Calculated properties

| Formula | Space group | System | Functional | Remark | Result |
|---|---|---|---|---|---|
| L12 AgPt3 | - | point defect Ca_Ag, 1 in 8 | DFT-r2SCAN | - | energy of substitution -2.3 eV |
| monoclinic Bi4Ti(001) slab | C2/c | 4.5 Å film | DFT-r2SCAN | - | surface energy γ 0.4 J/m^2 |
| LaNi3Zn2 | Cmcm | - | MACE-MPA-0 (machine-learned potential) | without LO-TO splitting | maximum zone-center phonon frequency (no LO-TO splitting) 275 cm-1 |
| orthorhombic Ca3SiO | Imma | point defect Sc_Ca (11-fold site), 16.7% Sc | DFT-PBEsol | - | calculated HOMO-LUMO energy gap ΔEHL 0.000 eV |
| orthorhombic GaTi3(100) slab | Pmmn | 9.2 Å film | DFT-HSE06 | - | vacuum work function 4.4 eV |
| tetragonal BiPd9V2 | P4/mmm | point defect Vac_Pd^{0} (site 1 of 4), 24-atom cell, from the pure elements | DFT-PBEsol | - | formation energy E_f 0.8 eV |
| Sr3ZnN | R-3m | Mg substituting for Zn, 1 in 7 | HSEsol | - | average DOS within approximately ±0.4 eV of the Fermi level 0.573 states/eV per atom |
| rhombohedral Co3Rh2Ru2(11-20) slab | R3m | 3.9 Å film | PET-OMat-S (machine-learned potential) | - | surface energy γ 2.4 J/m^2 |